Computed values

[DFT (PBEsol)] Ta2Pd9Ga (No. 123), neutral V_Ta defect, 24-atom simulation cell, with respect to the elemental phases: ΔEf = 1.97 eV
[DFT (PBEsol)] PtTe2 (platinum ditelluride) (No. 62): lattice parameter along the a axis = 13.91 Å, lattice parameter b = 4.058 Å, c = 5.219 Å, ρ_calc = 10.15 g/cc, average nearest-neighbour interatomic distance = 2.683 Å, mean Te–neighbor distance (3 nearest neighbors) = 2.704 Å; vs lab value: PtTe2 (moncheite, P-3m1): density = 10.16 g/cm³
[SG4] Ga4Ta3NbO16 (No. 5): me* = 1.03 m₀
[HISS+SOC] Ta3Mn (P4/mmm), (110) surface, 6.6 Å film (remark: doubtful: it includes the strain energy of another functional's geometry): surface energy per unit area = 3.52 J m-2